Calculated properties

optB88-vdW//rev-vdW-DF2 gives a layer of adsorbed C2H5C5H4 on a Rh(100) slab (in-plane cell area 1.82 nm²) (remark: not checked against measurements; a forced packing, past saturation) an average formation energy per adsorbate at a coverage of 3.9 nm⁻², relative to gas-phase CH4 and H2 of 5.49 eV.
r²SCAN+rVV10//rev-vdW-DF2 predicts that Al-terminated D023-ZrAl3(110) covered by a CH3O adlayer (in-plane cell area 1.47 nm²) (remark: not checked against measurements) has an E_f/adsorbate (mean) at 0.7 per nm², gas references CH4, H2O and H2 of -0.65 eV, an E_f/adsorbate (mean) at 2.7 per nm², gas references CH4, H2O and H2 of -0.58 eV, an E_f/adsorbate (mean) at 4.1 per nm², gas references CH4, H2O and H2 of -0.46 eV and an E_f/adsorbate (mean) at 5.4 per nm², gas references CH4, H2O and H2 of -0.36 eV.
optB88-vdW//rev-vdW-DF2 gives an adlayer of Cp on Al/Cu-terminated η2-CuAl(001) (axes b < c < a) (1.23 nm² cell) (remark: not checked against measurements) an average formation energy per adsorbate at a coverage of 5.7 nm⁻², relative to gas-phase CH4 and H2 of 5.80 eV.
RPBE//rev-vdW-DF2 gives SiH adsorbed on Ir(100) (in-plane cell area 1.19 nm²) an average formation energy per adsorbate at a coverage of 0.8 nm⁻², relative to gas-phase SiH4 and H2 of -2.58 eV, an average formation energy per adsorbate at a coverage of 2.5 nm⁻², relative to gas-phase SiH4 and H2 of -2.61 eV, an average formation energy per adsorbate at a coverage of 5.0 nm⁻², relative to gas-phase SiH4 and H2 of -2.63 eV, an average formation energy per adsorbate at a coverage of 7.6 nm⁻², relative to gas-phase SiH4 and H2 of -2.49 eV, an average formation energy per adsorbate at a coverage of 8.4 nm⁻², relative to gas-phase SiH4 and H2 of -2.35 eV and an average formation energy per adsorbate at a coverage of 10.1 nm⁻², relative to gas-phase SiH4 and H2 of -2.10 eV.
r²SCAN+rVV10//rev-vdW-DF2 predicts that an adlayer of iPr-amd on Al-terminated NiAl(100) (1.49 nm² cell, iPr-amd: N,N'-diisopropylacetamidinate) (remark: not checked against measurements; a forced packing, past saturation) has an E_f/adsorbate (mean) at 2.7 per nm², gas references CH4, NH3 and H2 of 6.78 eV.
rev-vdW-DF2 gives atomic F adlayer on Al-terminated Ni2Al3(10-11) (in-plane cell area 1.21 nm²) (remark: not checked against measurements; the surface itself rearranges; at best metastable in rev-vdW-DF2; may be far too high, as forms that rebuild the surface were set aside) an E_form per adsorbate (mean, 16.5 nm⁻², F2(g) reference) of -4.48 eV.
optB88-vdW//rev-vdW-DF2 gives an adlayer of Cp on Al/Cu-terminated θ-CuAl2(101) (in-plane cell area 1.88 nm²) (remark: not checked against measurements) an average formation energy per adsorbate at a coverage of 0.5 nm⁻², relative to gas-phase CH4 and H2 of 5.14 eV, an average formation energy per adsorbate at a coverage of 1.1 nm⁻², relative to gas-phase CH4 and H2 of 5.15 eV, an average formation energy per adsorbate at a coverage of 1.6 nm⁻², relative to gas-phase CH4 and H2 of 5.17 eV, an average formation energy per adsorbate at a coverage of 2.1 nm⁻², relative to gas-phase CH4 and H2 of 5.18 eV, an average formation energy per adsorbate at a coverage of 3.2 nm⁻², relative to gas-phase CH4 and H2 of 5.34 eV and an average formation energy per adsorbate at a coverage of 4.3 nm⁻², relative to gas-phase CH4 and H2 of 5.48 eV.
r²SCAN+rVV10//rev-vdW-DF2 gives an adlayer of RuCp on Al/Ru-terminated RuAl(110) (1.01 nm² cell) (remark: not checked against measurements; a forced packing, past saturation; the slab's lower magnetic state isn't used) an average formation energy per adsorbate with respect to solid Ru, CH4 gas and H2 gas, 4.9 adsorbates/nm² of 6.63 eV.